First-principles data

We ran one-shot HSE06 on r2SCAN+rVV10 orbitals and geometries on an unsupported 6-cation-layer (001) slab cleaved from ferroelectric o-Hf0.5Zr0.5O2 (Pca21) (polar axis c, Hf and Zr in alternating planes, 1×2 cell, with 2 OH⁻ on the positive face and 2 H⁺ on the negative face, doped with 1 Ca for Hf and 1 O vacancy per 53 Å² cell, dopants in the outermost cation layer at the negative face) (remark: not checked against measurements) and found that its solution energy (taking up rock-salt CaO and giving off monoclinic HfO2) is -1.048 eV per Ca.
When a free-standing (101) film of 6 cation layers cut from anatase (I41/amd) TiO2 (2×1 cell, bare, doped with 1 Ca for Ti and 1 O vacancy per 39 Å² cell, dopants in the outermost cation layer) is calculated with PBEsol on r2SCAN+rVV10 geometries (remark: not checked against measurements), the solution energy (taking up rock-salt CaO and giving off rutile TiO2) is 0.313 eV per Ca and the change on doping in the vacuum-level step (face near the dopants minus far face) is -1.44 eV.
When a free-standing (0001)-cut membrane of corundum-structured Al2O3 (R-3c) comprising 7 cationic layers (indexed on a 4.8 × 4.8 × 13.0 Å cell, 2×2 cell, bare, 2 Ca for Al and 1 O vacancy per 78 Å² cell, dopants in the outermost cation layer) is calculated with LDA on r2SCAN+rVV10 geometries (remark: not checked against measurements), the solution energy (taking up rock-salt CaO and giving off corundum) is 0.978 eV per Ca and the change on doping in the vacuum-level step (face near the dopants minus far face) is 1.14 eV.